First-principles data

Crystal; Space group; Case; Functional; Remark; Result
In2Ga2N3As; R3m; (11-20) surface, 5.3 Å film; HSE06; -; theoretical smallest direct gap 1.318 eV
MgBeSe2; Cm; (010) surface, 5.8 Å film; r²SCAN; -; theoretical smallest direct gap 2.926 eV
BeZnTe2; Pna21; (010) surface, 8.2 Å film; HSE06; -; theoretical smallest direct gap 3.319 eV
strontium calcium copper arsenide (SrCaCu2As2); P-3m1, trigonal; (11-20) surface, 4.2 Å slab; HSE06; -; theoretical smallest direct gap 1.438 eV
zirconium tin sulfide (ZrSn2S6); P-31m, trigonal; -; GLLB-SC; -; theoretical smallest direct gap 1.919 eV
Hf2S3Te; C2/m; sheet, 2 layers; rev-vdW-DF2; doubtful: the gap is so narrow that the bands may be crossed or inverted; theoretical smallest direct gap 0.241 eV
HgPb2O2Cl2 (0 1 0) surface; C2/m, monoclinic; 3.9 Å slab; sX-LDA; -; theoretical smallest direct gap 3.795 eV
GaIn2P2Sb (0 1 0) surface; Cm, monoclinic; 4.2 Å slab; HSE12s; -; theoretical smallest direct gap 2.217 eV
Mo2SeTe3; P2/m; -; HSE06; -; "theoretical smallest direct gap 1.316 eV; hole effective mass (harmonic mean over directions) 1.745 m₀"
sodium lithium zinc oxide (NaLiZnO2); C2/m, monoclinic; (1 0 0) surface, 15.8 Å slab; HISS; -; theoretical smallest direct gap 4.197 eV
rock-salt strontium polonide (0 0 1) surface; -; 13.5 Å slab; r2SCAN+SOC; -; theoretical smallest direct gap 1.444 eV
rubidium lithium cobalt chloride (Rb2LiCoCl6); P-3m1, trigonal; (11-20) surface, 6.8 Å slab; HSE06; -; theoretical smallest direct gap 3.663 eV
MgZn4S4Te; R3m; (11-20) surface, 7.9 Å film; HSE06; -; theoretical smallest direct gap 2.939 eV
KRhSe2; P-3m1; (10-10) surface, 9.9 Å film; HSE06; -; theoretical smallest direct gap 1.225 eV
TlPS3 (1 1 0) surface; Immm, orthorhombic; 10.2 Å slab; PBEsol; -; theoretical smallest direct gap 1.702 eV
Sn2Ge3Te5 (0 1 0) surface; Cm, monoclinic; 4.3 Å slab; HSE06; -; theoretical smallest direct gap 0.923 eV
scandium thiophosphate; P-1, triclinic; 2D form, number of layers: 1; r2SCAN+D3(BJ); -; theoretical smallest direct gap 2.374 eV
lanthanum diselenide (1 0 0) surface; Immm, orthorhombic; 8.6 Å slab; r²SCAN; -; theoretical smallest direct gap 1.331 eV
ScSeCl; Pmmn, orthorhombic; 2D form, 2-layer-thick film; HSE06+D3; -; "theoretical smallest direct gap 2.496 eV; hole effective mass (harmonic mean over directions) 0.357 m₀"
copper chromium selenide (Cu2CrSe4); I-42m, tetragonal; 2D form, 2-layer-thick film; HSE06; -; theoretical smallest direct gap 1.206 eV
barium tungsten nitride (BaWN3); C2/m, monoclinic; (0 1 0) surface, 7.7 Å slab; mBEEF; -; theoretical smallest direct gap 1.242 eV
Ga2BAs3; I-4m2, tetragonal; -; HISS; -; theoretical smallest direct gap 1.634 eV
Cs2SiH2F4 (0 1 0) surface; C2/m, monoclinic; 11.8 Å slab; N12-SX; -; theoretical smallest direct gap 5.233 eV
rubidium sodium hydride (RbNa2H3); Immm, orthorhombic; (1 0 0) surface, 7.6 Å slab; N12-SX; -; theoretical smallest direct gap 3.324 eV